DFT results

## Ti2CN (I41/amd), Ca on Ti's site, an ordered alloy
r²SCAN results
partial charge on calcium from Bader analysis: 1.27 e
local magnetic moment on Ca: 0 Bohr magnetons
V_rel: 7.8 Å³
nearest Ca–N separation: 2.23 Å
nearest Ca–C separation: 2.26 Å

## the aqueous cleavage of the Hf-O bond of Hf(OH)F2-OHf(OH)3 (a cluster model of HfO2) by H3PO4, 3 further explicit waters, etchant at 1 mol/L, a path on which the metal first binds the new group
r²SCAN-D4/SMD//B3LYP-D4 results
remark: this method missed its lab check; in ωB97M-V/SMD it lies below a neighboring minimum, so is no barrier from that side; includes the metal's uptake of water; the metal may hold too few waters; forms with a further bridge, which can be much lower, were left out
Gibbs energy ΔG of transition state 2 (transfer of hydrogen) relative to the infinitely separated reactants at 25 °C: -132.8 kJ mol⁻¹

## hexagonal La2O3, Sr atom occupying a La lattice site next to an Y atom occupying a La lattice site, charge 0, spin 1/2, about C1 symmetry, nucleus: O with 1 Y at 2.24 Å, 1 Sr at 2.45 Å, 2 La at 2.45 to 2.68 Å and 1 O at 2.49 Å, 2.49 Å from the atom with the most spin
r²SCAN on HSE06 geometries results
remark: a lower, rearranged state exists
e²qQ/h for ¹⁷O: -6.94 MHz
Voronoi spin population of the atom: 0.386 electrons

## SiH(CH3)3* → SiH(CH3)2* + CH3* on Ir(111) precovered with 11.6 F atoms/nm², periodic surface cell of 1.03 square nanometres
harmonic transition-state theory on optB88-vdW//rev-vdW-DF2 results
remark: the same calculation in rev-vdW-DF2 missed its lab check on clean surfaces' barriers; any barrier to entering the layer is left out; only an estimate, as no saddle converged; may be too fast, as any rise to the separated fragments isn't counted
decadic logarithm of the reactive sticking coefficient at 300 °C in the absence of blocking by the layer: 0.0

## interfacial N-vacancy–OH complex at the Si3N4/Si(001) heterojunction, 0.1 Å on the silicon side of interface no. 1
HISS results
remark: one site in one model; the passivant doesn't stay bonded at the defect; not checked against measurements
OH-radical binding energy (bound if >0), q = +1 before and after binding: 6.06 eV
OH-radical binding energy (bound if >0), q = 0 before and after binding: 7.01 eV
OH-radical binding energy (bound if >0), q = -1 before and after binding: 5.34 eV
Eb(OH) relative to the isolated OH radical, Eb > 0 if bound, EF = EV of Si: 6.50 eV
binding energy (positive if bound) relative to a free OH radical, Fermi level at mid-gap of Si: 7.01 eV
E_bind (gas-phase OH radical reference, >0 = bound), EF = E_CBM of Si: 6.78 eV

## calcium-doped Hf0.25Zr0.75O2, antipolar orthorhombic phase (Pbca), 3.12% of cation sites doped, 1.56% of oxygen sites vacant as compensation, zero stress, one Zr24Hf7CaO63 special quasirandom structure (SQS)
HSE06 on r²SCAN+rVV10 geometries results
remark: not checked against measurements
calculated band gap (counting any defect levels): 5.2 eV

## a Ga vacancy near the interface of SiO2 on the polar faces of Al0.25Ga0.75N, 5.8 Å into the Al0.25Ga0.75N from interface 1, the metal face, (0001), of Al0.25Ga0.75N against SiO2, at a site bonded to 4 N
TASK results
remark: one site in one model; the defect moves or rebonds away from this site; not converged with the cell's size; a broken-symmetry spin state; the same calculation in HSE06 missed its lab check
+2/0 CTL relative to the Al0.25Ga0.75N VBM: 0.32 eV

## Si at the coincidence interface of Rh(111) with O-terminated α-quartz SiO2(0001), most stable site, one solute atom per 0.81 nm², matched at 13:4 surface cells, rotated by 13.9°, SiO2 strained by -1.5% and -1.5%
r²SCAN results
remark: an idealized interface, with no sites tried inside the SiO2
Si solute charge from Bader analysis: 2.98 e
atomic volume of the Si solute (Voronoi): 9.4 Å³